Calculations on the (0001) surface plane of hexagonal Al₃C₅Hf₃ (space group P6₃/mmc, #194) with RPA, on RPBE's structures yield an adsorption energy of CO in the RPA of -1.41 eV. With RPA, on RPBE's structures, we obtain for the (010) surface of CdSiN2 (space group Pmc21) (sites: 1) an adsorption energy of CO in the RPA of -0.10 eV. Calculations on the (001) surface plane of tetragonal CGa₂Ti₆ (space group P4/mmm, #123) with RPA, on RPBE's structures yield an adsorption energy of CO in the RPA of -3.67 eV. With RPA, on RPBE's structures, we obtain for the (110) surface plane of tetragonal AgCsO (space group I4/mmm, #139) (sites: 1) (remark: relaxed again to a volume 11% larger than its try's) an adsorption energy of CO in the RPA of -1.13 eV. With RPA, on RPBE's structures, we obtain for the (110) surface of Ti2CN (space group P4/mmm) an adsorption energy of CO in the RPA of -0.06 eV. Calculations on the (010) surface plane of monoclinic AuPSr₂ (space group P2₁/m, #11) with RPA, on RPBE's structures (remark: relaxed again to a volume 8% larger than its try's) yield an adsorption energy of CO in the RPA of -0.31 eV. Calculations on the (010) surface plane of orthorhombic Al₃La₂Pt₄ (space group Cmce, #64) with RPA, on RPBE's structures yield an adsorption energy of CO in the RPA of -1.32 eV. With RPA, on RPBE's structures, we obtain for the (0001) surface plane of rhombohedral B₂Ba₃Rh₇ (space group R3̄m, #166) an adsorption energy of CO in the RPA of -2.29 eV. Calculations on the (010) surface plane of orthorhombic CoHfP (space group Pnma, #62) (sites: 2) with RPA, on RPBE's structures yield an adsorption energy of CO in the RPA of -2.04 eV. With RPA, on RPBE's structures, we obtain for the (0001) surface plane of MAX-phase CGeV₂ an adsorption energy of CO in the RPA of -1.89 eV.